First-principles data

We ran GGA-PBEsol on chalcopyrite magnesium silicon nitride (remark: doubtful: it includes the strain energy of another functional's geometry) and found that its E_f is -1.28 eV/atom.